Calculated properties

Formula & Case & Theory & Remark & Result \\
\hline
hydroxylated α-cristobalite SiO2(101) (single silanols, 4.9 OH/nm²) & band of the symmetric C-H stretch of CH3 bonded to O (3 modes per cell) at the reacting site after the step O-H* + Hf(OMe)4 → O-Hf(OMe)3* + MeOH, 1.6 nm² cell & r2SCAN+rVV10 & such values missed their lab check in r2SCAN+rVV10; the product may have lower forms & intensity-weighted band center in the harmonic approximation 2983 cm-1; anharmonic wavenumber ν̃_anh (Morse approximation) 2850 cm-1; vibrational wavenumber in the harmonic approximation with hydrogen exchanged for deuterium 2135 cm-1 \\
H/Si(001)-(2×1) (fully covered apart from the reacting sites) & gain peak (mostly the symmetric Si-H stretch of SiH3 bonded to Ge) in the infrared difference spectrum (after less before, reacting groups only, field normal to the surface, 20 cm-1 line width) of the step SiH3Cl(g) → SiH3* + Cl* (at neighbouring atoms of two dimers in one row (bare Ge and bare Ge)), 2.4 nm² cell & r2SCAN+rVV10 & the product may have lower forms & vibrational frequency in the harmonic approximation 2207 cm-1 \\